DFT results

We ran learned potential, on a structure that it relaxed and DFT didn't on the (110) facet of half-Heusler ZrCoSb and found that its C adsorption energy from a machine-learned potential (structure relaxed with the same potential) is 2.67 eV, its energy of adsorption of CH<sub>3</sub> from a machine-learning force field (MLFF) at the MLFF-relaxed geometry is -0.47 eV and its adsorption energy difference E<sub>ads</sub>(C) − E<sub>ads</sub>(CH<sub>3</sub>) from MLIP relaxations is 3.14 eV.
We ran learned potential, on a structure that it relaxed and DFT didn't on the (111) facet of Pr<sub>2</sub>Ni<sub>3</sub>As<sub>4</sub> (space group No. 115) and found that its C adsorption energy from a machine-learned potential (structure relaxed with the same potential) is 2.93 eV, its energy of adsorption of CH<sub>3</sub> from a machine-learning force field (MLFF) at the MLFF-relaxed geometry is 0.39 eV and its adsorption energy difference E<sub>ads</sub>(C) − E<sub>ads</sub>(CH<sub>3</sub>) from MLIP relaxations is 2.53 eV.
When the (10-14) facet of Ti<sub>4</sub>MoC<sub>3</sub>N<sub>2</sub> (space group No. 166) is calculated with PET-MAD, on a structure that it relaxed and DFT didn't, the C adsorption energy from a machine-learned potential (structure relaxed with the same potential) is 1.73 eV.
When the (10-12) facet of Sc<sub>2</sub>Ir<sub>3</sub>Si (space group No. 194) is calculated with PET-MAD, on a structure that it relaxed and DFT didn't, the C adsorption energy from a machine-learned potential (structure relaxed with the same potential) is 1.55 eV.
We ran learned potential, on a structure that it relaxed and DFT didn't on the (100) facet of CaBe2Ge2-type LaPt<sub>2</sub>Ge<sub>2</sub> and found that its C adsorption energy from a machine-learned potential (structure relaxed with the same potential) is 2.79 eV, its energy of adsorption of CH<sub>3</sub> from a machine-learning force field (MLFF) at the MLFF-relaxed geometry is 0.49 eV and its adsorption energy difference E<sub>ads</sub>(C) − E<sub>ads</sub>(CH<sub>3</sub>) from MLIP relaxations is 2.30 eV.
When the (0001) facet of Pt<sub>2</sub>Ga<sub>2</sub>Pb (space group No. 194) is calculated with learned potential, on a structure that it relaxed and DFT didn't, the C adsorption energy from a machine-learned potential (structure relaxed with the same potential) is 3.24 eV, the energy of adsorption of CH<sub>3</sub> from a machine-learning force field (MLFF) at the MLFF-relaxed geometry is 0.52 eV and the adsorption energy difference E<sub>ads</sub>(C) − E<sub>ads</sub>(CH<sub>3</sub>) from MLIP relaxations is 2.72 eV.
When the (10-10) surface of Pt2PbSn (space group P-6m2) is calculated with learned potential, on a structure that it relaxed and DFT didn't, the C adsorption energy from a machine-learned potential (structure relaxed with the same potential) is 4.01 eV, the energy of adsorption of CH<sub>3</sub> from a machine-learning force field (MLFF) at the MLFF-relaxed geometry is 0.54 eV and the adsorption energy difference E<sub>ads</sub>(C) − E<sub>ads</sub>(CH<sub>3</sub>) from MLIP relaxations is 3.48 eV.
When the (001) surface of TcMn3Sb2 (space group P-4m2) is calculated with PET-MAD, on a structure that it relaxed and DFT didn't, the C adsorption energy from a machine-learned potential (structure relaxed with the same potential) is 3.12 eV, the energy of adsorption of CO from a machine-learning force field (MLFF) at the MLFF-relaxed geometry is -2.17 eV and the adsorption energy difference E<sub>ads</sub>(C) − E<sub>ads</sub>(CO) from MLIP relaxations is 5.28 eV.
When the (001) surface plane of TbCo2Ge2 (space group I4/mmm) is calculated with PET-MAD, on a structure that it relaxed and DFT didn't, the C adsorption energy from a machine-learned potential (structure relaxed with the same potential) is 2.11 eV, the energy of adsorption of CH<sub>3</sub> from a machine-learning force field (MLFF) at the MLFF-relaxed geometry is 0.08 eV and the adsorption energy difference E<sub>ads</sub>(C) − E<sub>ads</sub>(CH<sub>3</sub>) from MLIP relaxations is 2.03 eV.
When the (10-10) surface of NiCuSb2 (space group P-3m1) is calculated with learned potential, on a structure that it relaxed and DFT didn't, the C adsorption energy from a machine-learned potential (structure relaxed with the same potential) is 4.11 eV, the energy of adsorption of CH<sub>3</sub> from a machine-learning force field (MLFF) at the MLFF-relaxed geometry is 0.73 eV and the adsorption energy difference E<sub>ads</sub>(C) − E<sub>ads</sub>(CH<sub>3</sub>) from MLIP relaxations is 3.37 eV.
We ran learned potential, on a structure that it relaxed and DFT didn't on the (001) facet of LaFe<sub>2</sub>P<sub>2</sub> (space group No. 139) and found that its C adsorption energy from a machine-learned potential (structure relaxed with the same potential) is 2.02 eV, its O adsorption energy from a machine-learned potential (structure relaxed with the same potential) is -1.47 eV and its adsorption energy of C relative to that of O from a machine-learned potential (structures relaxed with the same potential) is 3.49 eV.
When the (111) surface of YIr2B2 (space group Fddd) is calculated with PET-MAD, on a structure that it relaxed and DFT didn't, the C adsorption energy from a machine-learned potential (structure relaxed with the same potential) is 2.01 eV.